Simulation summary

a-InGaZnO4 model prepared by cooling at 3 K/ps, Zn atom (bonded to 4 O; 3.93 Å from the defect) at an O vacancy holding two H (charge +2; as one H on metal and a hydroxyl; the missing O was bonded to 3 In and 1 Zn; nearest metals In at 2.1 Å, In at 2.1 Å, In at 2.6 Å, Zn at 2.7 Å and Ga at 3.2 Å) | LAK on r2SCAN geometries (remark: such values missed their lab check; a learned potential made the glass; the sign means little, as η is near 1) | QCC C_Q for Zn-67: -21.4 MHz